Simulation summary

crystal & space group & system & functional & result & experiment \\
\hline
(0001)-oriented Ni2PdPt6 surface & P-31m & - & r2SCAN & surface energy 1.21 J/m² & - \\
Hf5Pt2Cu3In3Sn2 & P63mc & - & r2SCAN+rVV10 & density 11.99 g/cm³; energy above competing phases 92 meV/atom; cohesive energy 5.37 eV/atom; states at Fermi level 0.24 per eV per atom & - \\
(010)-oriented ScClF2 surface & Cmcm & - & r2SCAN+rVV10 & semilocal ionisation energy 8.73 eV; semilocal electron affinity 4.34 eV & - \\
Nb4Al4Si4C11 & R-3m & - & r2SCAN & shear modulus 170 GPa; Young's modulus 410 GPa & - \\
KBa6CaBi3Te3 & R3 & (02-21) surface & r2SCAN+rVV10 & surface energy 0.56 J/m² & - \\
WMoB & Fmmm & - & r2SCAN & volume 12.2 Å³ per atom & - \\
Fe6Sn2B & P-62m & - & r2SCAN & largest atomic moment 2.48 μB; magnetisation 1.38 T; size of the spin polarisation at Fermi level 53 %; lead of parallel spins over the best other order 8 meV per magnetic atom & - \\
(110)-oriented ScW2Mo surface & F-43m & - & r2SCAN & work function 4.32 eV & - \\
NdSc4BiSb4 & I4/m & - & r2SCAN & shear modulus 37 GPa; Young's modulus 94 GPa & - \\
SiAsH & P3m1 & - & r2SCAN & volume 20.6 Å³ per atom & - \\
(110)-oriented BaSr11Fe8O24 surface & Cm & - & r2SCAN+U & surface energy 0.89 J/m² & - \\
MnCo8 & I4/mmm & - & r2SCAN & largest atomic moment 3.47 μB; magnetisation 2.09 T; size of the spin polarisation at Fermi level 52 %; lead of parallel spins over the best other order 89 meV per magnetic atom & - \\
NiFe2AsTe2 & P21/m & - & r2SCAN & shear modulus 13 GPa; Young's modulus 32 GPa & - \\
Pt8Pb & R-3m & - & r2SCAN & shear modulus 36 GPa; Young's modulus 103 GPa & - \\
TlHf4Te5 & P-6m2 & - & r2SCAN+rVV10 & volume 25.4 Å³ per atom & - \\
Sr3Ca2Pb3 & P63/mcm & - & r2SCAN & formation energy -0.67 eV per atom & - \\
K4Zn2OS3 & Cm & - & HSE06 & computed least direct gap 3.60 eV & - \\
Cu2HgSnTe3S & Cm & neutral Vac_Cu defect & r2SCAN+rVV10 & change of the net moment by a vacancy 0.00 μB & - \\
ZrSiO4 & I41/amd & - & r2SCAN & formation energy -3.42 eV per atom & formation enthalpy = -486.4 kcal/mol (tetragonal, 298 K) \\
KBa15Sr7GdAs16 & P1 & - & r2SCANh & largest atomic moment 7.07 μB; magnetisation 0.05 T & - \\
(01-12)-oriented Ag3CrF6 surface & R-3c & - & r2SCAN & adsorption energy of CO by r2SCAN -0.97 eV & - \\
La4GeN3 & P21/m & - & r2SCAN & shear modulus 45 GPa; Young's modulus 116 GPa & - \\
GaNb4Se8 & F-43m & - & r2SCAN & density 6.17 g/cm³; energy above competing phases 10 meV/atom; cohesive energy 4.72 eV/atom & - \\
Mg2Hf5O12 & P-1 & - & r2SCAN & density 8.58 g/cm³; energy above competing phases 42 meV/atom; cohesive energy 7.23 eV/atom & - \\